DFT results

| Compound | System | Theory | Remark | Result |
|---|---|---|---|---|
| a-Ga2O3 | Ga atom (bonded to 4 O; 2.40 Å from the defect) at an O vacancy holding two H (charge 0; as two H on metals; the missing O was bonded to 3 Ga; nearest metals Ga at 1.7 Å, Ga at 2.1 Å, Ga at 2.9 Å, Ga at 3.2 Å and Ga at 3.5 Å) | r²SCAN | such values missed their lab check; a learned potential made the glass | quadrupole coupling C_Q of ⁷¹Ga -17.7 MHz; field-gradient asymmetry η 0.70 |
| the reaction TiCp2* → Ti(cyclo[CCHCHCHCH])(Cp)* + H* on Si/Ti-terminated C54-TiSi2(131) (axes a < b < c) | - | optB88-vdW//rev-vdW-DF2 | the same calculation in rev-vdW-DF2 missed its lab check; an adsorbate's ring lies on the surface, and has nearly left its metal | activation barrier from the adsorbed reactant 0.93 eV |
| CO adsorbed on the bare (100) facet of Ni | coverage 1.04 × 10¹⁴ cm⁻², molecular state | r2SCAN+rVV10 | this method missed its lab check | adsorption energy (negative if bound) -2.15 eV |
| gallium zinc oxide (amorphous, 2 Ga per 1 Zn) | O atom (neighbours Ga at 1.80 Å (which has 4 O), Ga at 1.81 Å (4 O), Zn at 1.94 Å (4 O); 2.79 Å from the defect) at an O vacancy (charge +2; the missing O was bonded to 2 Ga and 1 Zn; nearest metals Zn at 2.2 Å, Ga at 2.7 Å, Ga at 3.3 Å, Ga at 3.5 Å and Zn at 3.5 Å) | LAK with a full core hole on r2SCAN geometries | such values missed their lab check; a learned potential made the glass | shift of the onset of the O K-edge absorption (relative to the same atom without the defect) -0.11 eV; shift of the centroid of the O K-edge absorption (relative to the same atom without the defect) 0.03 eV |